Calculated properties

## monoclinic HfO2, Tc-for-Hf substitution, charge +1, spin 1, about C1 symmetry, nucleus: Hf with 7 O at 2.03 to 2.24 Å, 3.41 Å from the atom with the most spin
PBEsol on HSE06 geometries results
remark: hardly checked against measurements for such a metal; the isotropic part lacks core polarization
Hf-177 isotropic HFCC: 9.74 MHz
axial part (A∥ − A_iso)/2 of the ¹⁷⁷Hf hyperfine tensor: 0.76 MHz